Within PBE0-D3(BJ) on r²SCAN+rVV10 geometries, one Ar atom in glassy Ga2O3 (at one cell's bottleneck, in a ring of 5 Ga and 5 O atoms, centred 1.69 Å from the nearest atom of the undisturbed glass, closest contact Ar to O 2.38 Å) (remark: not checked against measurements; a learned potential made the glass; bonds of the glass change) is found to have a permeation barrier (highest point on the lowest-barrier path through the glass, relative to the free gas) of 4.13 eV and a diffusion barrier (highest point on the lowest-barrier path through the glass, relative to the lowest-energy site) of 3.02 eV. Within r²SCAN+rVV10 on r²SCAN geometries, nickel interstitial in amorphous Hf2Si2O5N2 (charge state q = +1, electron chemical potential at midgap, average over the cells' most stable sites) (remark: not checked against measurements; a learned potential made the glass) is found to have a solution energy relative to bulk Ni of 1.13 eV and a solution energy relative to an isolated Ni atom of -3.71 eV. A Ge atom (bonded to 3 Si at 2.42 to 2.49 Å; 2.0 Å from the defect's centre; 0.8 Å into the Si0.5Ge0.5 from the interface) at a Si vacancy (charge -1; spin moment 1 μB; 2.1 Å into the Si0.5Ge0.5 from the interface) in a stack of pseudomorphic Si0.5Ge0.5/Si(001) was studied in PBEsol ΔSCF on HSE06 geometries (remark: atoms' shifts narrowly missed their lab check; one small model of the interface; the mean of any spin-split line), where its ΔBE (Ge 2p, same atom, with defect minus without) equals -0.80 eV. Nickel incorporated on the germanium sublattice (Ni(Ge)) in rutile germanium(IV) oxide (Q = -2, S = 1, pseudo-D2h symmetry) was studied in HSE06, where its total germanium spin population equals 0.01 electrons, its total nickel spin population equals 1.74 electrons and its total oxygen spin population equals 0.25 electrons. Within r²SCAN+rVV10//rev-vdW-DF2, the reaction Ni(tmeda)(C2H5)Cl* → Ni(tmeda)Cl* + C2H5* on Al-terminated Ni2Al3(10-11) (tmeda: tetramethylethylenediamine) (remark: this method puts whole depositions too far uphill; a bond is so stretched that an adsorbate may be little more than its pieces; a pose with a barely broken bond is lower) is found to have a reaction energy E_rxn, non-interacting separate adsorbates of -1.76 eV. The gold–selenium complex (Au(Si)–Se(Si)) in elemental silicon-I (charge +1, spin 1, about C3v symmetry, nucleus: Si with 4 Si at 2.34 to 2.36 Å, 3.86 Å from the atom with the most spin, mean of 6 alike) was studied in HSE06 (remark: the ground state is unsure), where its spin-up minus spin-down electron count in the atom's Voronoi cell equals 0.042 electrons, its l = 0 projected spin population in the atom's PAW sphere equals 0.002 electrons, its spin-up minus spin-down p occupation in the atom's PAW sphere equals 0.011 electrons and its d contribution to the site's PAW-sphere spin magnetisation equals 0.004 electrons. the surface reaction SiCl3CH2CHCH2_ads → SiCl2CH2CHCH2_ads + Cl_ads on CoSi2(110), Co/Si termination was studied in RPBE//rev-vdW-DF2, where its transition-state energy relative to the adsorbed reactant equals 0.71 eV and its apparent activation energy relative to the gas-phase reactant equals 0.69 eV. Within LC-ωPBE-D3(BJ)/SMD//B3LYP-D4, the aqueous oxidation of the Ge-H bond of GeH2(SiH3)-H (a cluster model of SiGe) by H2SO5 (3 further explicit waters, etchant at 1 mol/L, its parts already together, one-step oxidation) (remark: this method missed its lab check) is found to have a Gibbs energy change ΔG for forming the prereaction complex from the separated reactants at 25 °C of 29.1 kJ mol⁻¹, a Gibbs energy of the transition state relative to the separated reactants (Ge-O forms, H-O forms, Ge-H breaks, O-O breaks and H transfer, 25 °C) of 150.6 kJ mol⁻¹ and a product-complex free energy at 25 °C, referenced to the free reactants of -372.8 kJ mol⁻¹. Within HSE06, Ga on Sn's site in Zn2SnO4 (space group P4122) (with the pure elements as reservoirs) (remark: not checked against measurements) is found to have a defect formation energy at mid-gap of 0.77 eV, an energetically most favorable charge state, Fermi level halfway between VBM and CBM of -1 e, an energy of formation for net charge +1 with the electron chemical potential at the VBM of 0.60 eV and an energy of formation for net charge -1 with the electron chemical potential at the VBM of 2.43 eV. Within r²SCAN+rVV10, Al_3 on clean TiC(100) (non-reacted adsorption configuration) (remark: this method missed its lab check) is found to have an energy of the heaped or upright form relative to the flat-lying form of 0.92 eV. Within r²SCAN+rVV10 on rescaled rev-vdW-DF2 geometries, inward diffusion of H at the Ru(10-11) surface (1.5 H atoms/nm², from its most stable site on the surface to that up to 2.15 Å deep) (remark: the same calculation in rev-vdW-DF2 missed its lab check) is found to have a zero-point-exclusive overall barrier height of 1.64 eV. the reaction Si3H8* → SiH3SiH2SiH2* + H* on Si-terminated IrSi(011) (axes b < a < c) precovered with 2.5 CH2CHCH2 per nm² (1.57 nm² cell) was studied in harmonic transition-state theory on r²SCAN+rVV10//rev-vdW-DF2 (remark: the same calculation in rev-vdW-DF2 missed its lab check on clean surfaces' barriers; it may split as it lands; the saddle has no imaginary mode on a rigid slab; the layer rearranges into a higher form than its reference, and a lower one may exist; the saddle is mainly another motion than the bond's breaking), where its 200 °C forward rate constant, log10(k/s⁻¹) equals 5.9, its 300 °C forward rate constant, log10(k/s⁻¹) equals 7.1 and its 400 °C forward rate constant, log10(k/s⁻¹) equals 7.9. An In atom (bonded to 5 O; 3.53 Å from the defect) at an O vacancy (charge +2; the missing O was bonded to 1 In and 2 Ga; nearest metals Ga at 1.7 Å, In at 2.4 Å, Ga at 2.9 Å, Ga at 3.0 Å and In at 3.4 Å) in amorphous In-Ga-Zn oxide (In:Ga:Zn = 3:2:1) was studied in r2SCAN (remark: not checked against measurements; a learned potential made the glass; includes a lasting rearrangement of the glass; without the cell's charged background, about 0.2 eV higher per unit of positive charge; with the core hole its sign may differ), where its initial-state In 1s binding energy relative to the average for indium in the defect-free film equals 0.24 eV and its In 1s binding energy shift in the initial-state approximation, relative to the same atom without the defect equals 0.01 eV. Within HSE06 ΔSCF on r²SCAN geometries, an O atom (neighbours Ga at 1.89 Å (which has 5 O), Ga at 2.00 Å (5 O), Zn at 2.06 Å (5 O), Ga at 2.07 Å (5 O); 3.49 Å from the defect) at interstitial H (charge -1; as H on metal; nearest metals Ga at 1.6 Å, Ga at 2.7 Å, Ga at 3.2 Å, Ga at 3.2 Å and Zn at 3.4 Å) in a-GaZnO (Ga:Zn = 5:1) (remark: not checked against measurements; a learned potential made the glass; usually not the lowest form at this charge; includes a lasting rearrangement of the glass; without the cell's charged background, about 0.2 eV higher per unit of positive charge) is found to have an oxygen 1s core-level binding energy minus its mean value in the film without defects of -0.75 eV. Within r²SCAN+rVV10, a ferroelectric Pca2_1 HfO2(111) film sandwiched between Ru(0001) electrodes under short-circuit conditions (6 cation planes thick, hcp Ru strained to fit the film, abrupt single-domain model, polarization counted from cubic fluorite, polarized from bottom to top, with one O vacancy just under cation plane 2 from the bottom (by its place in the cubic fluorite), on a site that is fourfold in the bulk, one per 45 Å², neutral cell, planes counted from the interface that the polarization points away from) (remark: not checked against measurements) is found to have a defect-induced band shift in cation layer 1 with respect to the Fermi level of -0.32 eV, a defect-induced band shift in cation layer 2 with respect to the Fermi level of -0.84 eV, a defect-induced band shift in cation layer 3 with respect to the Fermi level of -0.74 eV, a defect-induced band shift in cation layer 4 with respect to the Fermi level of -0.49 eV, a defect-induced band shift in cation layer 5 with respect to the Fermi level of -0.25 eV and a defect-induced band shift in cation layer 6 with respect to the Fermi level of -0.05 eV. Pca2₁ Hf0.5Zr0.5O2 with 3.12% Sr on cation sites, compensated by vacancies on 1.56% of O sites ((001)-oriented film at -2% biaxial strain, single Zr16Hf15SrO63 special quasirandom structure, lowest unconstrained polarization-switching path found for 32 formula units) was studied in r²SCAN+rVV10, where its volume per cation at the transition state equals 32.94 Å³ and its calculated band gap (at the transition state) equals 4.22 eV. Within r2SCAN, a free-standing 0.61 nm thick (11-20) film of Cu2Al3 (space group P-3m1) (3 atomic layers, 300 K, current along [0001]) (remark: not checked against measurements) is found to have a width-normalised Sharvin conductance GSh/W of 4.40 G₀/nm, a conductance per unit cross-section in the ballistic limit of 0.555 ×10¹⁵ S/m², a specific ballistic conductance (G/A) divided by its bulk value of 1.04 and a bulk-normalized conductivity (CRTA, same τ as bulk) of 0.881. Within r²SCAN+rVV10, the band of the O-H stretch of OH bonded to Ga and In (one mode per cell) at the reacting site before the step O-H* + Si(OEt)4 → O-Si(OEt)3* + EtOH on amorphous InGaZnO4 with 6.9 OH per nm² (1.2 nm² cell) (remark: not checked against measurements; one small patch, and a learned potential made the glass) is found to have an infrared intensity I⊥ (per cell, field perpendicular to the surface plane) of 13 km/mol. Zirconium diffusing by the vacancy mechanism in niobium(III) nitride (NbN) (space group P-6m2) (substitutional on the Nb site, paired with a Nb vacancy, chemical potentials limited by the elemental phases or spontaneous vacancy formation, competing compounds neglected) was studied in PBEsol on r²SCAN geometries (remark: the same calculation in r2SCAN missed its lab check; diffusion in real samples may be far faster), where its diffusion activation energy at the equilibrium vacancy concentration under Nb-rich conditions equals 6.48 eV and its diffusion activation energy at the equilibrium vacancy concentration under N-rich conditions equals 3.82 eV. the reaction SiH3CH3* → CH3* + SiH3* on Ni-terminated δ-Ni2Si(100) (axes b < a < c) precovered with 2.9 PF3 per nm² (1.05 nm² of surface per periodic cell) was studied in harmonic transition-state theory on rev-vdW-DF2 (remark: this method missed its lab check on clean surfaces' barriers; the layer rearranges into a higher form than its reference, and a lower one may exist; the barrier may be too high, as the path starts above the reactants' lowest state), where its 300 °C reverse rate constant per site at unit coverages, log10(k/s⁻¹) equals 1.6. the decomposition of surface-bound CH2CCHCCH to surface-bound CH2CCH and CHC on aluminum-terminated NiAl(100) was studied in harmonic transition-state theory on RPBE//rev-vdW-DF2, where its 200 °C forward rate constant, log10(k/s⁻¹) equals -2.3, its 300 °C forward rate constant, log10(k/s⁻¹) equals 0.4, its 400 °C forward rate constant, log10(k/s⁻¹) equals 2.4, its 300 °C reverse rate constant per site at unit coverages, log10(k/s⁻¹) equals -1.1 and its common logarithm of the reaction probability per molecule striking the surface from the gas at 300 °C equals 0.0. a freestanding (001)-oriented Hf0.5Zr0.5O2 thin film 6 cation layers thick, cut from the ferroelectric orthorhombic Pca2_1 phase (c as polar axis, alternating Hf and Zr planes, 1×2 cell, positive face terminated by 2 OH⁻ and negative face by 2 H⁺, 2 Lu for Hf with 1 O vacancy per cell of 53 Å², dopants in the outermost cation layer on the positive side) was studied in r²SCAN+rVV10 (remark: not checked against measurements; includes a lasting rearrangement of the host; sensitive to the arrangement of H), where its E_vac offset change vs. undoped film (P+ face minus P− face) equals 0.50 eV. The scandium–hydrogen complex (Sc(Hf)–H(i)) in monoclinic hafnium(IV) oxide (charge -1, spin 1/2, about C1 symmetry, nucleus: H with 1 O at 0.99 Å, 1 Hf at 2.35 Å and 1 Sc at 2.38 Å, part of the defect, 2.35 Å from the atom with the most spin) was studied in r²SCAN on HSE06 geometries (remark: this charge is never the stable one), where its isotropic component of the ¹H hyperfine tensor equals -5.78 MHz, its axial component b of the ¹H hyperfine tensor (with A∥ = a + 2b) equals 11.9 MHz and its spin-up minus spin-down electron count in the atom's Voronoi cell equals 0.167 electrons. an Se-substituted N dangling bond with two Si back-bonds near the Si3N4/polar Al0.25Ga0.75N interfaces (a-Si3N4/Al0.25Ga0.75N(000-1) N-face, interface 2, 1.8 Å into the a-Si3N4) was studied in r2SCAN (remark: one site in one model; shallow levels aren't counted), where its stable charge state at the VBM of Al0.25Ga0.75N equals 2 e and its lowest-energy charge state with the Fermi level at the Al0.25Ga0.75N CBM equals 0.00 e.